According to HSE06 hybrid DFT, lanthanum-site germanium neighboring the oxygen self-interstitial in hexagonal La2O3 (charge 0, spin 1/2, about C1 symmetry, nucleus: La with 7 O at 2.37 to 2.67 Å, 2.63 Å from the atom with the most spin) (remark: this charge is never the stable one; the isotropic part lacks core polarization) has an isotropic hyperfine constant a_iso of ¹³⁹La of -10.5 MHz and an axial component T of the ¹³⁹La A-tensor (A∥ = a_iso + 2T) of 1.11 MHz.